First-principles data

crystal & system & theory & remark & result \\
\hline
amorphous 3:2:1 indium-gallium-zinc oxide & O atom (neighbours Ga at 1.91 Å (which has 4 O), Ga at 2.02 Å (6 O), In at 2.16 Å (4 O), In at 2.29 Å (6 O); 2.45 Å from the defect) at interstitial H (charge -1; as H on metal; nearest metals Ga at 1.7 Å, In at 2.1 Å, In at 2.1 Å, In at 2.9 Å and Ga at 3.2 Å) & LAK on r2SCAN geometries & such values missed their lab check; a learned potential made the glass; usually not the lowest form at this charge; the sign means little, as η is near 1 & NQCC C_Q for ¹⁷O 2.15 MHz; asymmetry parameter η of the electric field gradient tensor 0.92 \\
a-In-Zn-O (cation ratio In:Zn = 2:1) & O atom (bonded to 4 In; 3.65 Å from the defect) at interstitial H (charge +1; as a hydroxyl; nearest metals Zn at 2.4 Å, In at 2.6 Å, Zn at 2.8 Å, In at 2.9 Å and In at 2.9 Å) & LAK on r2SCAN geometries & such values missed their lab check; a learned potential made the glass & NQCC C_Q for ¹⁷O -2.68 MHz \\
amorphous In-Zn oxide (In:Zn = 5:1) & O atom (bonded to 3 In and 1 Zn; 3.28 Å from the defect) at interstitial H (charge -1; as a hydroxyl; nearest metals Zn at 2.3 Å, Zn at 2.6 Å, In at 2.7 Å, In at 2.7 Å and In at 3.0 Å) & DFT (r2SCAN) & such values missed their lab check; a learned potential made the glass; it may ionize in a larger cell; metals trap two of the electrons, and in HSE06 such forms are almost never as stable as charge +1; includes a lasting rearrangement of the glass; the sign means little, as η is near 1 & NQCC C_Q for ¹⁷O 1.27 MHz; asymmetry parameter η of the electric field gradient tensor 0.94 \\
amorphous 2:3:1 indium-gallium-zinc oxide & O atom (bonded to 3 In, 1 Ga and 1 Zn; to 1 In, 1 Ga and 1 Zn without the defect; 2.62 Å from the defect) at an O vacancy with one H 4.2 Å away (charge -1; as H on metal; the missing O was bonded to 2 In and 2 Ga; the metals nearest to the vacant site are In at 1.6 Å, Zn at 1.8 Å, Ga at 1.9 Å, Ga at 3.1 Å and Ga at 3.6 Å) & DFT (r2SCAN) & such values missed their lab check; a learned potential made the glass; it may ionize in a larger cell; metals trap two of the electrons, and in HSE06 such forms are almost never as stable as charge +1 & NQCC C_Q for ¹⁷O 3.01 MHz; asymmetry parameter η of the electric field gradient tensor 0.50 \\